DFT results

WMoC2 (space group #44) by DFT (PBEsol) → average volume per atom 10.2 Å³/atom
Co5GaB2 (space group #71) by DFT (PBEsol) → average volume per atom 9.5 Å³/atom